Simulation summary

According to GGA-PBEsol, ZrMgNa<sub>2</sub>SeS<sub>3</sub> (P1) has a hole mass (harmonic mean over directions) of 0.566 m_e and an energy relative to the Pm order of -4.137 meV/atom.

According to SevenNet-l3i5 (machine-learned potential), intermetallic CrFe<sub>5</sub>Pd (R3m) has a volume of 12.0 Å³ per atom.